First-principles data

Crystal & Symmetry & System & Functional & Remark & Energy of substitution [eV] \\
\hline
AuPd & R$\bar{3}$m, No. 166 & point defect Ag$_{Au}$, under +0.8% of biaxial strain in the (0001) plane ({111} on the underlying cubic axes), 1 in 16 & PET-MAD-S 1.6 (machine-learned potential) & - & -0.06 \\
Zn$_3$CdMg$_2$O$_6$ & P3m1, No. 156 & point defect P$_{O}$ (site 5 of 6), 1 in 18 & SevenNet-0 (machine-learned potential) & - & 3.80 \\
Al6P2AsSb3 & Pmm2 & Cd substituting for Al (site 5 of 6), 1 in 24 & MACE-MPA-0 (machine-learned potential) & - & 0.53 \\
Mn$_2$BaP$_2$ & I4/mmm, No. 139 & point defect Se$_{P}$, 1 in 10 & revPBE & doubtful: it includes the strain energy of another functional's geometry & 0.64 \\
In2GaAsSb2 & P3m1 & Te substituting for Sb (next to 1 Ga and 3 In), 1 in 8 & PBEsol & doubtful & -0.20 \\
Sn$_2$S$_3$Se & Imm2, No. 44 & point defect Sb$_{S}$ (site 2 of 3), 1 in 12 & PBEsol & - & 1.59 \\
Li3NbS4 & P-43m & Ag substituting for Li, 1 in 12 & optB88-vdW & - & 2.02 \\
SnGeSe$_4$ & I$\bar{4}$, No. 82 & point defect In$_{Sn}$, 1 in 5 & PET-OMat-S (machine-learned potential) & - & 0.05 \\
Al2PAs & R3m & Zn substituting for Al (next to 4 As), 1 in 16 & revPBE+D3(BJ) & doubtful: it includes the strain energy of another functional's geometry & 1.48 \\
Al$_3$GaPAs$_3$ & R3m, No. 160 & point defect In$_{Ga}$, 1 in 4 & LDA & doubtful: it includes the strain energy of another functional's geometry & 0.26 \\
CsCl-type CsBr & Pm$\bar{3}$m, No. 221 & point defect Se$_{Br}$, 1 in 16 & PBEsol & - & 3.13 \\
Ti$_3$CN$_2$ & P$\bar{3}$m1, No. 164 & point defect Sn$_{Ti}$ (next to 6 N), 1 in 12 & PBE & - & 6.67 \\
cubic CdS & F$\bar{4}$3m, No. 216 & point defect Cl$_{S}$, 1 in 16 & PET-OMAD-S (machine-learned potential) & - & 0.00 \\
WTaSe$_4$ & P$\bar{6}$m2, No. 187 & point defect As$_{Se}$ (next to 3 W), 1 in 16 & PET-OMat-S (machine-learned potential) & doubtful: it includes the strain energy of another functional's geometry & 1.19 \\
Cd$_3$MgS$_4$ & P2$_1$/m, No. 11 & point defect Te$_{S}$ (next to 6 Cd), 1 in 16 & MACE-MPA-0 (machine-learned potential) & - & 0.92 \\
SnMnO$_3$ & R3c, No. 161 & point defect Ge$_{Sn}$, 1 in 8 & PBEsol & - & 0.34 \\